Within hybrid DFT (HSE06), Y on Al's site next to a vacancy of N in wurtzite AlN in P63mc (charge 0, spin 1/2, about Cs symmetry, nucleus: Al with 3 N at 1.87 to 1.92 Å, 2.93 Å from the atom with the most spin) (remark: the isotropic part lacks core polarization) is found to have a smallest-magnitude principal component of A(²⁷Al) of 247 MHz, a ²⁷Al principal hyperfine constant Aii (middle in magnitude) of 249 MHz and a ²⁷Al principal hyperfine constant Aii (largest in magnitude) of 321 MHz.

the reaction Al(hfac)(CH3)* → Al(hfac)* + CH3* on Al/Cu-terminated η2-CuAl(001) (axes b < c < a) (hfac: hexafluoroacetylacetonate) was studied in harmonic transition-state theory on RPBE//rev-vdW-DF2, where its lg(k_fwd/s⁻¹) at 200 °C equals 1.2, its lg(k_fwd/s⁻¹) at 300 °C equals 3.2, its lg(k_fwd/s⁻¹) at 400 °C equals 4.6 and its common logarithm of the rate constant of the back reaction in s⁻¹ per site, at 300 °C and unit coverages equals 8.6.

Within rev-vdW-DF2, the reaction Cu(P(CH3)3)(acac)* → Cu(CH3C(O)CHC(CH2)O)(P(CH3)3)* + H* on Cu(111) (acac: acetylacetonate) (remark: this method puts whole depositions too far uphill) is found to have a reaction energy with each species adsorbed separately of 0.33 eV.

Within DFT (r2SCAN), S on C's site at the perfect screw dislocation in SiC in F-43m (Burgers vector 1/2⟨110⟩, line along ⟨110⟩, core structure: glide set, reconstructed with a double period, one defect per 12.3 Å of line) (remark: this method missed its lab check in Si) is found to have a defect–dislocation binding energy at EF = EV + 0.28 eV, positive for attraction of 0.85 eV and a defect–dislocation binding energy at EF = EV + 1.72 eV, positive for attraction of 1.86 eV.

RuCp2 adsorbed on GaAs(110), with one OH on each top Ga and one H on each top As (not dissociated, surface concentration 0.74E14 cm-2) was studied in r²SCAN+rVV10 (remark: the surface is metastable, as it has a lower form), where its shortest nonbonded distance from Ru of the adsorbed species to H of the substrate surface equals 2.61 angstrom and its largest Ru-C bond length change upon adsorption equals 0.020 angstrom.

GB diffusion of Ta in the Σ5 (210)[001] symmetric tilt GB of fcc Ir was studied in RPBE (remark: the same calculation in r2SCAN missed its lab check), where its relative energy of substitutional Ta, referenced to the most stable Ta state there equals 0.00 eV, its E(Ta_Ir + V_Ir pair) − E(most stable Ta state there) equals 1.08 eV and its relative energy of the Ta interstitial or interstitialcy, referenced to the most stable Ta state there equals 1.49 eV.

Within DFT (r2SCAN), the F_O–Ti_Hf pair in ordered Hf₀.₅Zr₀.₅O₂ in Pc (alloy with ordered site occupancies, energetically preferred defect structure taken separately for each charge) (remark: the supercell may bias an open shell's anisotropy; not checked against measurements) is found to have a lowest principal value of the elastic dipole tensor for q = -1, EF = E_VBM (positive = expansive) of -0.8 eV, an intermediate principal double-force moment of the defect (elastic dipole, positive = expansive), charge -1, Fermi level at the top of the valence band of 2.5 eV and a P_max(q = -1, EF = E_VBM), largest eigenvalue of the elastic dipole tensor (positive = expansion) of 6.5 eV.

the gas-phase dissociative electron attachment e⁻ + Ag(MeCp) → Ag⁻ + MeCp was studied in CCSD(T)//ωB97X-D3(BJ) (remark: not checked against measurements), where its 0 K thermochemical limit for the reaction equals 0.23 eV.